Computed values

r²SCAN+rVV10 predicts that a Ta atom (in CH3Cl3Ta; bonded to C and 3 Cl, and to 2 O of the surface) of the adsorbed product of the step O-TaCl4* + AlMe3 → O-TaMeCl3* + AlMe2Cl (earlier: TaCl5 binds at O-H and loses Cl as HCl) on α-cristobalite SiO2(101) with 4.9 single silanols per nm² (coverage 0.61 per nm²) (remark: the product may have lower forms) has a bonded Ta–C distance of 2.11 angstrom, a shortest Ta–Cl bond length of 2.35 angstrom, a d$_{max}$(Ta–Cl) of 2.36 angstrom, a min. Ta-O bond length (to surface) of 1.88 angstrom, a longest adsorbate–surface Ta–O bond of 2.53 angstrom and a height above the topmost non-hydrogen atom of the adsorbate-free surface of 1.4 angstrom.